Simulation summary

1. amorphous Ga-Zn oxide (Ga:Zn = 1:5), H atom (of a hydroxyl; nearest O at 1.017 and 1.50 Å; its O has Zn at 2.02 Å (which has 4 O), Zn at 2.06 Å (4 O), Zn at 2.07 Å (2 O)) at interstitial H (charge -1; as a hydroxyl; nearest metals Zn at 2.5 Å, Zn at 2.5 Å, Zn at 2.6 Å, Zn at 2.6 Å and Zn at 2.9 Å): DFT-r2SCAN (remark: such values missed their lab check, which had only other elements; a learned potential made the glass; it may ionize in a larger cell; metals trap two of the electrons, and in HSE06 such forms are almost never as stable as charge +1; includes a lasting rearrangement of the glass) quadrupole coupling C_Q of ²H 0.156 MHz, field-gradient asymmetry η 0.04
2. amorphous In-Ga oxide (In:Ga = 2:1), H atom (of a hydroxyl; nearest O at 0.971 and 2.20 Å; its O has In at 2.23 Å (which has 6 O), In at 2.26 Å (5 O)) at interstitial H (charge +1; as a hydroxyl; nearest metals In at 2.6 Å, In at 2.6 Å, In at 2.8 Å, Ga at 2.8 Å and Ga at 3.0 Å): HSE06 on r2SCAN geometries (remark: such values missed their lab check, which had only other elements; a learned potential made the glass) quadrupole coupling C_Q of ²H 0.286 MHz, field-gradient asymmetry η 0.08
3. amorphous In-Ga-O with In:Ga = 1:5, H atom (of a hydroxyl; nearest O at 0.977 and 1.95 Å; its O has Ga at 1.90 Å (which has 4 O), Ga at 2.06 Å (5 O)) at interstitial H (charge +1; as a hydroxyl; nearest metals Ga at 2.4 Å, Ga at 2.6 Å, Ga at 2.9 Å, Ga at 2.9 Å and In at 3.1 Å): DFT-r2SCAN (remark: such values missed their lab check, which had only other elements; a learned potential made the glass; includes a lasting rearrangement of the glass) quadrupole coupling C_Q of ²H 0.257 MHz, field-gradient asymmetry η 0.05
4. amorphous In-Ga-Zn oxide (In:Ga:Zn = 2:1:3), H atom (of a hydroxyl; nearest O at 0.985 and 1.61 Å; its O has Zn at 2.05 Å (which has 5 O), Zn at 2.06 Å (5 O), In at 2.21 Å (6 O)) at interstitial H (charge -1; as a hydroxyl; nearest metals In at 2.3 Å, In at 2.5 Å, Zn at 2.5 Å, Zn at 2.6 Å and Zn at 2.7 Å): LAK on r2SCAN geometries (remark: such values missed their lab check, which had only other elements; a learned potential made the glass; metals trap two of the electrons, and in HSE06 such forms are almost never as stable as charge +1) quadrupole coupling C_Q of ²H 0.212 MHz, field-gradient asymmetry η 0.06
5. In-Ga-Zn oxide (amorphous, 1:1:4 metal atomic ratio), H atom (neighbours Zn at 1.86 Å (which has 3 O), Zn at 1.90 Å (4 O), In at 1.90 Å (4 O); nearest O at 2.46 and 2.65 Å) at an O vacancy holding one H (charge +1; as H on metal; the missing O was bonded to 2 In and 2 Zn; nearest metals In at 1.9 Å, Zn at 2.0 Å, Zn at 2.2 Å, In at 3.0 Å and Ga at 3.0 Å): DFT-r2SCAN (remark: such values missed their lab check, which had only other elements; a learned potential made the glass; the sign means little, as η is near 1) quadrupole coupling C_Q of ²H 0.041 MHz, field-gradient asymmetry η 0.91
6. In-Ga-Zn oxide (amorphous, 2:3:1 metal atomic ratio), H atom (of a hydroxyl; nearest O at 0.989 and 1.81 Å; its O has In at 2.22 Å (which has 6 O), In at 2.23 Å (6 O), In at 2.27 Å (6 O)) at interstitial H (charge -1; as a hydroxyl; nearest metals In at 2.6 Å, In at 2.7 Å, In at 2.7 Å, In at 2.8 Å and In at 2.9 Å): HSE06 on r2SCAN geometries (remark: such values missed their lab check, which had only other elements; a learned potential made the glass; it may ionize in a larger cell; metals trap two of the electrons, and in HSE06 such forms are almost never as stable as charge +1; includes a lasting rearrangement of the glass) quadrupole coupling C_Q of ²H 0.221 MHz, field-gradient asymmetry η 0.03
7. In-Ga-Zn oxide (amorphous, 1:4:1 metal atomic ratio), H atom (neighbours Ga at 1.57 Å (which has 4 O); nearest O at 2.52 and 2.61 Å) at an O vacancy with one H 2.6 Å away (charge -1; as H on metal; the missing O was bonded to 1 In and 2 Ga; the metals nearest to the vacant site are Ga at 1.4 Å, In at 1.9 Å, Ga at 2.1 Å, Zn at 3.1 Å and Ga at 3.4 Å): DFT-r2SCAN (remark: such values missed their lab check, which had only other elements; a learned potential made the glass; metals trap two of the electrons, and in HSE06 such forms are almost never as stable as charge +1) quadrupole coupling C_Q of ²H 0.070 MHz, field-gradient asymmetry η 0.12
8. amorphous Ga-Zn-O with Ga:Zn = 1:2, H atom (of a hydroxyl; nearest O at 0.998 and 1.71 Å; its O has Zn at 2.00 Å (which has 4 O), Zn at 2.03 Å (3 O), Zn at 2.05 Å (4 O)) at interstitial H (charge -1; as a hydroxyl; nearest metals Zn at 2.4 Å, Zn at 2.4 Å, Zn at 2.4 Å, Zn at 2.7 Å and Ga at 2.9 Å): LAK on r2SCAN geometries (remark: such values missed their lab check, which had only other elements; a learned potential made the glass; it may ionize in a larger cell; metals trap two of the electrons, and in HSE06 such forms are almost never as stable as charge +1; includes a lasting rearrangement of the glass) quadrupole coupling C_Q of ²H 0.195 MHz, field-gradient asymmetry η 0.03